First-principles data

Q: What does scalar-relativistic r2SCAN give for a pair of neutral Mg and Pb atoms in vacuum (lowest-energy electronic solution found, head-on encounter, energy as ECM) (remark: not checked against measurements)?
A: The r_min(E = 300 eV) is 0.812 angstrom, the r_min(E = 1000 eV) is 0.566 angstrom and the r_min(E = 3000 eV) is 0.3918 angstrom.

Q: What does scalar-relativistic Hartree-Fock give for a pair of neutral S and Ga atoms in vacuum (lowest-energy electronic solution found, head-on encounter, energy as ECM) (remark: not checked against measurements)?
A: The r_min(E = 1000 eV) is 0.4958 angstrom and the r_min(E = 3000 eV) is 0.3285 angstrom.

Task: estimate the scalar-relativistic PBE0 result for a pair of neutral Cl and Rb atoms in vacuum (lowest-energy electronic solution found, head-on encounter, energy as ECM) (remark: not checked against measurements).
Answer: r_min(E = 1000 eV) 0.533 angstrom and r_min(E = 3000 eV) 0.3581 angstrom

Task: estimate the scalar-relativistic LDA result for a pair of neutral Xe and Pb atoms in vacuum (lowest-energy electronic solution found, head-on encounter, energy as ECM) (remark: not checked against measurements; lacks spin-orbit coupling, which matters here).
Answer: r_min(E = 1 eV) 2.487 angstrom, r_min(E = 3 eV) 2.271 angstrom, r_min(E = 10 eV) 1.970 angstrom, r_min(E = 30 eV) 1.664 angstrom and r_min(E = 100 eV) 1.331 angstrom

Q: What does scalar-relativistic Hartree-Fock give for a pair of neutral Sc and Br atoms in vacuum (lowest-energy electronic solution found, head-on encounter, energy as ECM) (remark: not checked against measurements)?
A: The r_min(E = 1 eV) is 1.907 angstrom, the r_min(E = 3 eV) is 1.816 angstrom, the r_min(E = 10 eV) is 1.628 angstrom, the r_min(E = 30 eV) is 1.379 angstrom, the r_min(E = 100 eV) is 1.063 angstrom and the r_min(E = 300 eV) is 0.799 angstrom.

Q: What does scalar-relativistic PBE0 give for an isolated pair of neutral N and Os atoms (lowest electronic state found, head-on collision, by centre-of-mass energy) (remark: not checked against measurements; lacks spin-orbit coupling, which matters here)?
A: The r_min(E = 1 eV) is 1.284 angstrom, the r_min(E = 3 eV) is 1.250 angstrom, the r_min(E = 10 eV) is 1.166 angstrom, the r_min(E = 30 eV) is 1.035 angstrom and the r_min(E = 100 eV) is 0.847 angstrom.

Task: estimate the scalar-relativistic MP2 result for a pair of neutral F and Ir atoms in vacuum (lowest-energy electronic solution found, head-on encounter, energy as ECM) (remark: not checked against measurements; lacks spin-orbit coupling, which matters here).
Answer: r_min(E = 1 eV) 1.419 angstrom, r_min(E = 3 eV) 1.372 angstrom, r_min(E = 10 eV) 1.269 angstrom, r_min(E = 30 eV) 1.118 angstrom, r_min(E = 100 eV) 0.905 angstrom and r_min(E = 300 eV) 0.702 angstrom

Q: What does scalar-relativistic CCSD(T) give for a pair of neutral As and Pd atoms in vacuum (lowest-energy electronic solution found, head-on encounter, energy as ECM) (remark: not checked against measurements)?
A: The r_min(E = 1000 eV) is 0.633 angstrom and the r_min(E = 3000 eV) is 0.4577 angstrom.

Task: estimate the scalar-relativistic r2SCAN result for a pair of neutral Co and Cu atoms in vacuum (lowest-energy electronic solution found, head-on encounter, energy as ECM) (remark: not checked against measurements).
Answer: r_min(E = 300 eV) 0.735 angstrom, r_min(E = 1000 eV) 0.527 angstrom and r_min(E = 3000 eV) 0.3771 angstrom

Task: estimate the scalar-relativistic MP2 result for a pair of neutral He and Te atoms in vacuum (lowest-energy electronic solution found, head-on encounter, energy as ECM) (remark: not checked against measurements).
Answer: r_min(E = 1000 eV) 0.2873 angstrom and r_min(E = 3000 eV) 0.1641 angstrom

Task: estimate the scalar-relativistic ωB97M-V result for an isolated pair of neutral Te and Hg atoms (lowest electronic state found, head-on collision, by centre-of-mass energy) (remark: not checked against measurements).
Answer: r_min(E = 1000 eV) 0.777 angstrom and r_min(E = 3000 eV) 0.571 angstrom

Q: What does scalar-relativistic LDA give for a pair of neutral He and Ta atoms in vacuum (lowest-energy electronic solution found, head-on encounter, energy as ECM) (remark: not checked against measurements)?
A: The r_min(E = 300 eV) is 0.4688 angstrom, the r_min(E = 1000 eV) is 0.2962 angstrom and the r_min(E = 3000 eV) is 0.1823 angstrom.

Task: estimate the scalar-relativistic MP2 result for an isolated pair of neutral Ne and Ag atoms (lowest electronic state found, head-on collision, by centre-of-mass energy) (remark: not checked against measurements).
Answer: r_min(E = 1 eV) 2.046 angstrom, r_min(E = 3 eV) 1.751 angstrom, r_min(E = 10 eV) 1.462 angstrom, r_min(E = 30 eV) 1.217 angstrom, r_min(E = 100 eV) 0.946 angstrom and r_min(E = 300 eV) 0.706 angstrom

Task: estimate the scalar-relativistic r2SCAN result for an isolated pair of neutral Sc and Hg atoms (lowest electronic state found, head-on collision, by centre-of-mass energy) (remark: not checked against measurements).
Answer: r_min(E = 1000 eV) 0.642 angstrom and r_min(E = 3000 eV) 0.4547 angstrom

Task: estimate the scalar-relativistic r2SCAN result for a pair of neutral Ne and Cs atoms in vacuum (lowest-energy electronic solution found, head-on encounter, energy as ECM) (remark: not checked against measurements).
Answer: r_min(E = 1000 eV) 0.510 angstrom

Task: estimate the scalar-relativistic r2SCAN result for an isolated pair of neutral Mg and Rb atoms (lowest electronic state found, head-on collision, by centre-of-mass energy) (remark: not checked against measurements).
Answer: r_min(E = 1 eV) 2.716 angstrom, r_min(E = 3 eV) 2.197 angstrom, r_min(E = 10 eV) 1.696 angstrom, r_min(E = 30 eV) 1.343 angstrom, r_min(E = 100 eV) 0.984 angstrom and r_min(E = 300 eV) 0.714 angstrom

Task: estimate the scalar-relativistic CCSD(T) result for a pair of neutral Tc and Ag atoms in vacuum (lowest-energy electronic solution found, head-on encounter, energy as ECM) (remark: not checked against measurements; less sure, as one determinant describes the pair poorly).
Answer: r_min(E = 10 eV) 1.704 angstrom, r_min(E = 30 eV) 1.445 angstrom and r_min(E = 3000 eV) 0.4949 angstrom

Q: What does scalar-relativistic PBE0 give for an isolated pair of neutral Br and Pt atoms (lowest electronic state found, head-on collision, by centre-of-mass energy) (remark: not checked against measurements)?
A: The r_min(E = 300 eV) is 0.935 angstrom, the r_min(E = 1000 eV) is 0.693 angstrom and the r_min(E = 3000 eV) is 0.510 angstrom.

Task: estimate the scalar-relativistic r2SCAN result for a pair of neutral Kr and Tc atoms in vacuum (lowest-energy electronic solution found, head-on encounter, energy as ECM) (remark: not checked against measurements; r2SCAN's free Tc atom has a configuration that isn't the lowest in CCSD(T)).
Answer: r_min(E = 1 eV) 2.357 angstrom, r_min(E = 3 eV) 2.059 angstrom, r_min(E = 10 eV) 1.721 angstrom, r_min(E = 30 eV) 1.445 angstrom, r_min(E = 100 eV) 1.151 angstrom and r_min(E = 300 eV) 0.901 angstrom

Q: What does scalar-relativistic Hartree-Fock give for an isolated pair of neutral Br and Tl atoms (lowest electronic state found, head-on collision, by centre-of-mass energy) (remark: not checked against measurements)?
A: The r_min(E = 300 eV) is 0.960 angstrom, the r_min(E = 1000 eV) is 0.711 angstrom and the r_min(E = 3000 eV) is 0.518 angstrom.

Task: estimate the scalar-relativistic Hartree-Fock result for an isolated pair of neutral Na and La atoms (lowest electronic state found, head-on collision, by centre-of-mass energy) (remark: not checked against measurements).
Answer: r_min(E = 1 eV) 2.569 angstrom, r_min(E = 3 eV) 2.158 angstrom, r_min(E = 10 eV) 1.747 angstrom, r_min(E = 30 eV) 1.400 angstrom, r_min(E = 100 eV) 1.023 angstrom and r_min(E = 300 eV) 0.768 angstrom

Task: estimate the scalar-relativistic CCSD(T) result for a pair of neutral Li and Nb atoms in vacuum (lowest-energy electronic solution found, head-on encounter, energy as ECM) (remark: not checked against measurements).
Answer: r_min(E = 1000 eV) 0.3138 angstrom and r_min(E = 3000 eV) 0.1803 angstrom

Q: What does scalar-relativistic LDA give for a pair of neutral Ga and As atoms in vacuum (lowest-energy electronic solution found, head-on encounter, energy as ECM) (remark: not checked against measurements)?
A: The r_min(E = 1000 eV) is 0.580 angstrom and the r_min(E = 3000 eV) is 0.4042 angstrom.

Task: estimate the scalar-relativistic r2SCAN result for a pair of neutral C and V atoms in vacuum (lowest-energy electronic solution found, head-on encounter, energy as ECM) (remark: not checked against measurements).
Answer: r_min(E = 1000 eV) 0.3284 angstrom and r_min(E = 3000 eV) 0.201 angstrom

Task: estimate the scalar-relativistic MP2 result for a pair of neutral Sb and Cs atoms in vacuum (lowest-energy electronic solution found, head-on encounter, energy as ECM) (remark: not checked against measurements).
Answer: r_min(E = 1000 eV) 0.749 angstrom and r_min(E = 3000 eV) 0.536 angstrom

Q: What does scalar-relativistic LDA give for an isolated pair of neutral V and Co atoms (lowest electronic state found, head-on collision, by centre-of-mass energy) (remark: not checked against measurements)?
A: The r_min(E = 1000 eV) is 0.509 angstrom and the r_min(E = 3000 eV) is 0.349 angstrom.

Task: estimate the scalar-relativistic CCSD(T) result for a pair of neutral K and Sn atoms in vacuum (lowest-energy electronic solution found, head-on encounter, energy as ECM) (remark: not checked against measurements).
Answer: r_min(E = 1000 eV) 0.599 angstrom and r_min(E = 3000 eV) 0.4053 angstrom

Task: estimate the scalar-relativistic r2SCAN result for a pair of neutral F and I atoms in vacuum (lowest-energy electronic solution found, head-on encounter, energy as ECM) (remark: not checked against measurements).
Answer: r_min(E = 1000 eV) 0.4889 angstrom and r_min(E = 3000 eV) 0.3216 angstrom

Q: What does scalar-relativistic MP2 give for a pair of neutral N and Te atoms in vacuum (lowest-energy electronic solution found, head-on encounter, energy as ECM) (remark: not checked against measurements)?
A: The r_min(E = 1000 eV) is 0.4558 angstrom and the r_min(E = 3000 eV) is 0.2908 angstrom.

Q: What does scalar-relativistic r2SCAN give for a pair of neutral Kr and Pd atoms in vacuum (lowest-energy electronic solution found, head-on encounter, energy as ECM) (remark: not checked against measurements)?
A: The r_min(E = 1 eV) is 2.021 angstrom, the r_min(E = 3 eV) is 1.861 angstrom, the r_min(E = 10 eV) is 1.637 angstrom, the r_min(E = 30 eV) is 1.402 angstrom, the r_min(E = 100 eV) is 1.134 angstrom and the r_min(E = 300 eV) is 0.904 angstrom.

Q: What does scalar-relativistic ωB97M-V give for a pair of neutral Ar and Ca atoms in vacuum (lowest-energy electronic solution found, head-on encounter, energy as ECM) (remark: not checked against measurements)?
A: The r_min(E = 1 eV) is 2.383 angstrom, the r_min(E = 3 eV) is 2.025 angstrom, the r_min(E = 10 eV) is 1.675 angstrom, the r_min(E = 30 eV) is 1.346 angstrom, the r_min(E = 100 eV) is 0.983 angstrom and the r_min(E = 300 eV) is 0.725 angstrom.

Task: estimate the scalar-relativistic CCSD(T) result for an isolated pair of neutral F and Cr atoms (lowest electronic state found, head-on collision, by centre-of-mass energy) (remark: not checked against measurements).
Answer: r_min(E = 1 eV) 1.329 angstrom, r_min(E = 3 eV) 1.282 angstrom, r_min(E = 10 eV) 1.171 angstrom, r_min(E = 30 eV) 0.992 angstrom, r_min(E = 100 eV) 0.754 angstrom and r_min(E = 300 eV) 0.566 angstrom